Computed values

ordered Mg<sub>0.25</sub>Hg<sub>0.75</sub>Te (#215); perturbation theory (r²SCAN); electronic permittivity, as AMSET was given it 10.7